DFT results

substrate-free ZrO₂ film 12 cation layers thick, cut parallel to the (101) plane of the monoclinic P21/c crystal, clean slab by r2SCAN+rVV10 (remark: not checked against measurements) => surface stress σs parallel to the 5.23 Å side of the cell (+ tensile, − compressive) 1.43 N/m, tension-positive surface stress at right angles to the cell's 5.23 Å side -0.59 N/m, surface shear stress magnitude along the 5.23 Å cell vector 0.01 N/m
free-standing SnO₂(100) (α-PbO₂-type parent phase, Pbcn, No. 60, thickness of 8 cation layers), hkl relative to a 4.7 Å × 5.7 Å × 5.2 Å cell, unpassivated by r2SCAN+rVV10 (remark: not checked against measurements) => surface stress σs parallel to the 5.23 Å side of the cell (+ tensile, − compressive) -2.93 N/m, tension-positive surface stress at right angles to the cell's 5.23 Å side -1.49 N/m, surface shear stress magnitude along the 5.23 Å cell vector 0.00 N/m